{"formula": "2H-BaNiO3", "sg": "P63/mmc", "case": "Ta substituting for Ni, 1 in 6", "xc": "mBJ", "net spin magnetization integrated over the cell [μB]": 1, "largest single-site spin moment (m_max) [μB]": 0.754}
{"formula": "MnAg3Se4", "sg": "I-42m", "case": "Mo dopant on a Mn site (MoMn), 1/4 substitution", "xc": "HSE06 hybrid DFT", "net spin magnetization integrated over the cell [μB]": 7.005, "largest single-site spin moment (m_max) [μB]": 3.970}
{"formula": "Lu4Zr3O12", "sg": "P-1", "case": "vanadium dopant on a Zr site (site 2 of 2), 1/6 substitution", "xc": "DFT (PBEsol)", "net spin magnetization integrated over the cell [μB]": 1, "largest single-site spin moment (m_max) [μB]": 0.792}
{"formula": "bixbyite In2O3", "case": "Mn dopant on an In site (MnIn) (site 1 of 2), 1/16 substitution", "xc": "r2SCAN+rVV10", "net spin magnetization integrated over the cell [μB]": 4, "largest single-site spin moment (m_max) [μB]": 3.536}
{"formula": "PtPdF5", "sg": "C2/c", "case": "Ir substituting for Pt, 1 in 4", "xc": "HSE12s", "remark": "doubtful", "net spin magnetization integrated over the cell [μB]": 1}
{"formula": "HPb2PF10", "sg": "P-1", "case": "O dopant on a F site (OF) (site 3 of 5), with 5% oxygen", "xc": "rVV10", "net spin magnetization integrated over the cell [μB]": 1, "largest single-site spin moment (m_max) [μB]": 0.905}
{"formula": "antifluorite Mg2Ge", "case": "Ta dopant on a Mg site (TaMg), 1/32 substitution", "xc": "vdW-DF2", "remark": "doubtful: the moment doesn't fit the electron count, so bands are partly filled on this k-mesh", "net spin magnetization integrated over the cell [μB]": 1.294, "largest single-site spin moment (m_max) [μB]": 0.549}
{"formula": "LaCu2O4", "sg": "I41/a", "case": "Hg substituting for Cu, 1 in 8", "xc": "HSE06 hybrid DFT", "net spin magnetization integrated over the cell [μB]": 3}